Calculated properties

Within r2SCAN, B4 Ca1 O7 (space group Pmn2_1) is found to have an electronic dielectric constant of 3.02, an ε_ion of 8.27, a real part of the refractive index of 1.74, a Δn of 0.006, a sub-bandgap reflectance of 0.073 and an αe of 9.32 Å³ per formula unit.
AgBF4 (space group Pnma) was studied in r2SCAN, where its electronic dielectric constant equals 2.25, its ε_ion equals 5.49, its real part of the refractive index equals 1.50, its Δn equals 0.003, its sub-bandgap reflectance equals 0.040 and its αe equals 4.96 Å³ per formula unit.
Within HSE06, Pb3FeF9·H2O (space group P-1) is found to have an electronic dielectric constant of 2.97, a real part of the refractive index of 1.72, a Δn of 0.019, a sub-bandgap reflectance of 0.071 and an αe of 20.3 Å³ per formula unit.
O2 V1 (space group Pnma) was studied in HSE06, where its electronic dielectric constant equals 4.11, its real part of the refractive index equals 2.03, its Δn equals 0.145, its sub-bandgap reflectance equals 0.115 and its αe equals 5.54 Å³ per formula unit. When O2 V1 (P21/c) is measured, the electronic permittivity is 9.7 and the refractive index is 2.59.
Within HSE06, CuAlCl4 (space group Pna21) is found to have an electronic dielectric constant of 2.89, a real part of the refractive index of 1.70, a Δn of 0.031, a sub-bandgap reflectance of 0.067 and an αe of 13.0 Å³ per formula unit.
laurionite-type Sr(OH)I was studied in HSE06, where its electronic dielectric constant equals 3.32, its real part of the refractive index equals 1.82, its Δn equals 0.060, its sub-bandgap reflectance equals 0.085 and its αe equals 9.31 Å³ per formula unit.
Within HSE06, Ag1 K1 Np1 S3 (space group Cmcm) is found to have an electronic dielectric constant of 5.41, a real part of the refractive index of 2.33, a Δn of 0.542, a sub-bandgap reflectance of 0.159 and an αe of 21.5 Å³ per formula unit.
Be3 Se4 Zn1 (space group P-43m) was studied in r2SCAN, where its electronic dielectric constant equals 5.78, its ε_ion equals 2.33, its real part of the refractive index equals 2.40, its Δn equals 0.000, its sub-bandgap reflectance equals 0.170 and its αe equals 21.7 Å³ per formula unit.
O4 V1 Zr1 (space group P2/c) was studied in r2SCAN+U and HSE06, where its electronic dielectric constant equals 5.53, its ε_ion equals 19.2, its real part of the refractive index equals 2.35, its Δn equals 0.160, its sub-bandgap reflectance equals 0.163 and its αe equals 8.98 Å³ per formula unit.
Ba1 Nd2 O5 Pd1 (space group P4/mbm) was studied in r2SCAN, where its electronic dielectric constant equals 5.20, its ε_ion equals 18.5, its real part of the refractive index equals 2.28, its Δn equals 0.104, its sub-bandgap reflectance equals 0.152 and its αe equals 18.9 Å³ per formula unit.
Within HSE06, Bi2 In4 S9 (space group P-3c1) is found to have an electronic dielectric constant of 8.71, a real part of the refractive index of 2.95, a Δn of 0.051, a sub-bandgap reflectance of 0.244 and an αe of 62.0 Å³ per formula unit.
Within HSE06, hexagonal PuH3 (space group P63/mmc) is found to have an electronic dielectric constant of 7.37, a real part of the refractive index of 2.71, a Δn of 0.139, a sub-bandgap reflectance of 0.213 and an αe of 6.64 Å³ per formula unit.